Relaxed structures from a DFT study of H2O2 adsorbed on GaN(0001), with NH2 on three in four of the top Ga atoms and NH3 on the rest

They can include metastable forms and reference structures, such as a clean host or a free molecule. Learned potentials proposed many of the starting structures, and made any amorphous part.

A slab (Ga48H38N60O2), relaxed in r2SCAN+rVV10 with the first 57 atoms held:
148
Lattice="11.0056 0 0 -5.5028 9.5311 0 0 0 29" pbc="T T F"
H 1.828 0.011 5
H -0.904 1.588 5
H 1.828 3.165 5
H 7.331 3.188 5
H 4.598 4.766 5
H 7.33 6.342 5
H 1.827 6.365 5
H -0.904 7.942 5
H 1.828 9.52 5
N 7.339 0.003 6.02
N 4.586 1.588 5.954
N 10.085 1.588 6.02
N 1.836 3.18 6.02
N 7.339 3.174 6.02
N -0.917 4.766 5.954
N 4.582 4.766 6.02
N -3.667 6.357 6.02
N 1.836 6.351 6.02
N -0.921 7.942 6.02
N 4.586 7.943 5.954
N -3.667 9.528 6.02
Ga 3.708 0.068 6.603
Ga 0.917 1.588 6.64
Ga 6.341 1.589 6.604
Ga 3.708 3.109 6.603
Ga -1.795 3.245 6.604
Ga 0.839 4.766 6.603
Ga 6.42 4.766 6.64
Ga -1.795 6.286 6.603
Ga 3.708 6.422 6.603
Ga 0.917 7.943 6.64
Ga 6.342 7.943 6.603
Ga 3.708 9.463 6.604
N 3.668 0 8.56
N 9.171 0 8.56
N 0.917 1.589 8.56
N 6.42 1.589 8.56
N -1.834 3.177 8.56
N 3.668 3.177 8.56
N 0.917 4.766 8.56
N 6.42 4.766 8.56
N -1.834 6.354 8.56
N 3.668 6.354 8.56
N -4.586 7.943 8.56
N 0.917 7.943 8.56
Ga 1.834 0 9.198
Ga 7.337 0 9.198
Ga -0.917 1.589 9.198
Ga 4.586 1.589 9.198
Ga 1.834 3.177 9.198
Ga 7.337 3.177 9.198
Ga -0.917 4.766 9.198
Ga 4.586 4.766 9.198
Ga -3.668 6.354 9.198
Ga 1.834 6.354 9.198
Ga -0.917 7.943 9.198
Ga 4.586 7.943 9.198
N 1.836 0.003 11.143
N -0.912 1.586 11.137
N 4.586 1.587 11.145
N 1.83 3.172 11.136
N 7.336 3.183 11.137
N -0.919 4.766 11.146
N 4.591 4.766 11.137
N 1.832 6.359 11.138
N 7.334 6.353 11.143
N -0.915 7.94 11.144
N 4.588 7.943 11.148
N 1.829 9.528 11.137
Ga 9.164 0.005 11.781
Ga 0.917 1.587 11.803
Ga 6.427 1.592 11.781
Ga 3.665 3.183 11.777
Ga 9.17 3.169 11.78
Ga 0.922 4.766 11.778
Ga 6.42 4.766 11.805
Ga 3.666 6.349 11.781
Ga -1.839 6.355 11.791
Ga -4.579 7.946 11.79
Ga 0.917 7.944 11.803
Ga -1.833 9.527 11.79
N 9.157 0.006 13.721
N 0.918 1.586 13.742
N 6.432 1.597 13.721
N 3.663 3.186 13.714
N 9.173 3.161 13.72
N 0.926 4.767 13.718
N 6.421 4.767 13.744
N -1.843 6.349 13.744
N 3.664 6.348 13.724
N 0.916 7.943 13.744
N -4.578 7.953 13.742
N -1.825 9.526 13.743
Ga 4.593 1.603 14.286
Ga -0.911 4.753 14.285
Ga 4.579 7.945 14.283
Ga 1.846 0.015 14.406
Ga 7.327 0.003 14.399
Ga 10.094 1.577 14.395
Ga 1.833 3.177 14.392
Ga 7.343 3.186 14.396
Ga 4.585 4.762 14.402
Ga 1.839 6.357 14.39
Ga 7.321 6.355 14.408
Ga -0.912 7.929 14.4
N 7.167 0.058 16.309
N 1.994 0.162 16.306
N 10.117 1.408 16.306
N 4.641 1.694 16.276
N 1.739 3.195 16.306
N 7.472 3.26 16.309
N -0.901 4.624 16.279
N 4.613 4.658 16.308
N 1.789 6.352 16.323
N 7.126 6.388 16.305
N -0.869 7.721 16.302
N 4.507 7.984 16.264
H 4.686 2.7 16.537
H 0.853 6.739 16.512
H 5.482 1.181 16.59
H 3.781 1.28 16.645
H 1.835 2.216 16.586
H -1.774 4.136 16.558
H -0.059 4.086 16.552
H 5.398 5.242 16.605
H 1.708 5.378 16.612
H 3.623 7.579 16.579
H 4.557 8.976 16.563
H -0.071 1.881 16.68
H 9.34 1.914 16.719
H 7.371 2.322 16.691
H 2.573 3.627 16.695
H 6.663 3.752 16.679
H 3.819 5.133 16.728
H -0.853 5.559 16.686
H -3.676 7.28 16.738
H -1.768 7.431 16.669
H 5.262 7.427 16.67
H 1.545 8.65 16.674
H -2.854 9.03 16.701
H 1.129 0.1 16.832
H 8.026 0.372 16.751
H 7.597 5.663 16.833
H -0.55 8.515 16.845
H 2.356 6.913 17.898
O 2.692 7.265 18.773
O 3.957 6.552 18.858
H 3.756 5.911 19.55
